Calculated properties

Formula  Space group  Case  Method  Remark  Result
Cu1 Ge1 La3 S7  #173  substitutional Sb impurity at the Ge site, in the growth regime where the defect forms most readily  r2SCAN with HSE06 band edges  -  formation energy with Fermi level at valence band top (charge +1) -0.91 eV; formation energy with Fermi level at valence band top (charge 0) 0.68 eV; formation energy with Fermi level at valence band top (charge -1) 2.42 eV
germanium  -  B at a substitutional site neighboring In at a substitutional site  r2SCAN meta-GGA  -  binding energy (positive if they attract) (B_Ge(-1) + In_Ge(-1) → B_Ge–In_Ge(-2)) -0.13 eV
B2 C2 Mg1  #64  B vacancy, Wyck. 8f, x/a = 0, y/b = 0.09, z/c = 0.22  r2SCAN with HSE06 band edges  further charges may be stable  zero phonon line (electron capture at charge 0) 0.95 eV; relaxation energy (electron capture at charge 0) 0.35 eV; mean phonon energy (electron capture at charge 0) 73 meV; lower bound on the Huang Rhys factor (electron capture at charge 0) 4.7; classical barrier to nonradiative capture (electron capture at charge 0) 0.26 eV; emission peak if radiative (electron capture at charge 0) 0.60 eV
As1 P1 Sn1 Zn1  #24  As vacancy  r2SCAN with HSE06 band edges  further charges may be stable  emission width at 300 K (hole capture at charge -1) 0.22 eV
hexagonal Mn3Sn  #194  isolated Si impurity  r2SCAN meta-GGA  it replaces Sn  heat of solution at saturation 0.89 eV; change of volume -12.5 Å³ per solute atom
wurtzite indium monoarsenide  #186  substitutional C impurity at the As site  HSE06 hybrid DFT  -  transition level above valence band (0/-1) 0.04 eV; transition level below conduction band (0/-1) 0.43 eV
ScxY1−xAl3 (x = 0.25)  #221  random solid solution  r2SCAN meta-GGA  -  volume 18.6 Å³/atom
wurtzite AlSb  P63mc  neutral Sb vacancy, Sb-rich  r2SCAN+rVV10  -  formation energy 3.95 eV